According to LAK on r2SCAN geometries, an O atom (bonded to 2 Ga and 2 Zn; 3.95 Å from the defect) at an O vacancy holding two H (charge +2; as one H on metal and a hydroxyl; the missing O was bonded to 2 In and 2 Ga; nearest metals Ga at 1.9 Å, Ga at 2.4 Å, In at 2.5 Å, In at 3.0 Å and In at 3.4 Å) in non-crystalline In–Ga–Zn oxide with [In]:[Ga]:[Zn] = 2:3:1 (remark: such values missed their lab check; a learned potential made the glass) has a quadrupole coupling C_Q of ¹⁷O of 3.68 MHz.
According to r²SCAN, an O atom (bonded to 4 Zn; 3.32 Å from the defect) at an O vacancy with one H 2.6 Å away (charge +1; as H on metal; the missing O was bonded to 1 In and 3 Zn; the metals nearest to the vacant site are Zn at 2.4 Å, Zn at 2.6 Å, Zn at 2.7 Å, In at 2.9 Å and Zn at 3.1 Å) in amorphous In-Zn mixed oxide with a molar In-to-Zn ratio of 1:5 (remark: such values missed their lab check; a learned potential made the glass; includes a lasting rearrangement of the glass) has a quadrupole coupling C_Q of ¹⁷O of 2.53 MHz and a field-gradient asymmetry η of 0.74.
According to r²SCAN, an O atom (bonded to 2 In and 2 Ga; 3.42 Å from the defect) at an O vacancy (charge +2; the missing O was bonded to 3 In and 1 Ga; nearest metals In at 2.0 Å, In at 2.1 Å, Ga at 2.3 Å, In at 2.5 Å and Ga at 3.3 Å) in amorphous In-Ga oxide (In:Ga = 1:1) (remark: such values missed their lab check; a learned potential made the glass) has a quadrupole coupling C_Q of ¹⁷O of -2.63 MHz and a field-gradient asymmetry η of 0.61.
At the r²SCAN level, an O atom (bonded to 3 Ga and 1 Zn; to 2 Ga and 1 Zn without the defect; 2.62 Å from the defect) at interstitial H (charge -1; as H on metal; nearest metals Ga at 1.6 Å, Zn at 2.2 Å, Ga at 2.5 Å, Zn at 2.9 Å and Zn at 3.0 Å) in amorphous Ga-Zn mixed oxide with a molar Ga-to-Zn ratio of 1:1 (remark: such values missed their lab check; a learned potential made the glass; usually not the lowest form at this charge) shows a quadrupole coupling C_Q of ¹⁷O of 2.66 MHz and a field-gradient asymmetry η of 0.61.
According to r2SCAN with semicore states, an O atom (bonded to 3 Ga at 1.86 to 1.93 Å) in amorphous In-Ga mixed oxide with a molar In-to-Ga ratio of 1:5 (pristine, quenched model 3) (remark: such values missed their lab check; a learned potential made the glass) has a quadrupole coupling C_Q of ¹⁷O of 6.22 MHz.
At the r²SCAN level, an O atom (of a hydroxyl; neighbours Ga at 1.82 Å (which has 4 O), In at 2.20 Å (4 O); H at 0.979 Å; 0.98 Å from the defect) at interstitial H (charge -1; as a hydroxyl; nearest metals Ga at 2.4 Å, In at 2.8 Å, In at 3.0 Å, In at 3.2 Å and Ga at 3.2 Å) in non-crystalline In–Ga–Zn oxide with [In]:[Ga]:[Zn] = 3:2:1 (remark: such values missed their lab check; a learned potential made the glass; it may ionize in a larger cell; metals trap two of the electrons, and in HSE06 such forms are almost never as stable as charge +1; includes a lasting rearrangement of the glass; the sign means little, as η is near 1) shows a quadrupole coupling C_Q of ¹⁷O of 6.94 MHz and a field-gradient asymmetry η of 0.95.
According to r²SCAN, an O atom (bonded to 2 In and 2 Zn; 2.68 Å from the defect) at an O vacancy (charge 0; the missing O was bonded to 2 In and 2 Zn; nearest metals In at 1.6 Å, Zn at 1.8 Å, In at 2.3 Å, Zn at 2.5 Å and Zn at 3.4 Å) in non-crystalline In–Ga–Zn oxide with [In]:[Ga]:[Zn] = 2:1:3 (remark: such values missed their lab check; a learned potential made the glass) has a quadrupole coupling C_Q of ¹⁷O of -1.31 MHz and a field-gradient asymmetry η of 0.72.
At the r²SCAN level, an O atom (neighbours Ga at 1.89 Å (which has 4 O), Ga at 1.91 Å (4 O), Ga at 1.92 Å (4 O); 1.83 Å from the defect) at an O vacancy holding one H (charge +1; as H on metal; the missing O was bonded to 1 In and 3 Ga; nearest metals Ga at 1.9 Å, Ga at 1.9 Å, Ga at 2.2 Å, In at 2.3 Å and Ga at 3.4 Å) in amorphous In-Ga mixed oxide with a molar In-to-Ga ratio of 1:2 (remark: such values missed their lab check; a learned potential made the glass) shows a quadrupole coupling C_Q of ¹⁷O of 5.14 MHz and a field-gradient asymmetry η of 0.45.